DFT results

At the PET-MAD corrected by r2SCAN, by classical dynamics level, Na5WSbSe2S6 (space group P2) shows an activation energy of Na's diffusion with 2% of its sites empty, in dynamics under a potential corrected by DFT of 0.12 eV, a log10 of Na's tracer diffusion coefficient (or its upper limit) at 600 K with 2% of its sites empty, in dynamics under a potential corrected by DFT of -4.74 cm²/s and a log ionic conductivity of Na (or its upper limit) at 600 K with 2% of its sites empty of 0.21 log₁₀ of S/cm.